First-principles data

formula	space group	system	theory	result	measured
TaNbCN	P3m1	-	DFT-PBEsol	lattice constant a 3.234 Å; lattice constant c 5.871 Å	-
Ge2BiSbTe5	R3m	-	r2SCAN+rVV10	lattice constant a 4.233 Å; lattice constant c 54.07 Å	-
ordered InP0.8As0.2	R3m	Si-for-P substitution (site 1 of 4), substituted fraction x = 1/16	DFT-PBEsol	lattice constant a 4.185 Å; lattice constant c 51.50 Å; mean distance from the doped site to its 4 nearest neighbours 2.553 Å; change in volume per atom 0.328 %	-
CuC2N2S2	-	freestanding sheet	DFT (LDA)	lattice constant a 3.686 Å; lattice constant b 5.427 Å; height between the outermost atoms 3.235 Å	-
BAlNP	R3m	-	DFT-PBEsol	lattice constant a 3.159 Å; lattice constant c 15.89 Å; density 3.003 g/cm³; mean distance to the nearest neighbour 1.766 Å; shortest distance between two atoms 1.590 Å	-
silicon carbide	Cmc2_1	P-for-C substitution (site 1 of 2), biaxial ε_∥ = +2% on (11-20), doping level 1/16	DFT-PBEsol	lattice constant a 3.106 Å; lattice constant b 5.441 Å; lattice constant c 10.28 Å; mean distance from the doped site to its 4 nearest neighbours 2.178 Å; change in volume per atom 1.461 %	-
zinc telluride	P6_422	-	DFT-PBEsol	lattice constant a 4.266 Å; lattice constant c 9.575 Å; density 6.371 g/cm³; mean distance to the nearest neighbour 2.664 Å; shortest distance between two atoms 2.664 Å	ZnTe (zinc blende, F-43m): density 5.54 g/cm³
TaMoS2Te2	P-6m2	Ga substituting for Mo, 1 in 4	rev-vdW-DF2	lattice constant a 3.441 Å; lattice constant c 12.98 Å; mean distance from the doped site to its 6 nearest neighbours 2.546 Å; change in volume per atom 2.318 %	-
TiPtNi2Si4	Pm	-	DFT-PBE	lattice constant a 5.426 Å; lattice constant b 3.458 Å; lattice constant c 6.038 Å	-
CoNiAsI	P3m1	-	rev-vdW-DF2	lattice constant a 3.789 Å; lattice constant c 6.547 Å; density 6.517 g/cm³; mean distance to the nearest neighbour 2.333 Å; mean spacing of the layers 6.547 Å	-
Mg3CTe	Pm-3m	Se-for-Te substitution, substituted fraction x = 1/8	DFT-PBEsol	lattice constant a 4.446 Å; mean distance from the doped site to its 12 nearest neighbours 3.109 Å; change in volume per atom -0.952 %	-
ordered GaTe0.5Se0.5	-	freestanding sheet	DFT-PBE	lattice constant a 3.980 Å; mean distance to the nearest neighbour 2.540 Å; height between the outermost atoms 4.922 Å; mean distance from Se to its 3 nearest neighbours 2.550 Å	-